DFT results

Al1 Fe1 Hf1 [No. 63] / DFT-r2SCAN / root-mean-square band velocity at E_F 3.13 10⁵ m/s / plasma frequency for light polarized along a 3.23 eV / Drude plasma frequency for E ∥ b 3.05 eV / ħω_p,c 2.64 eV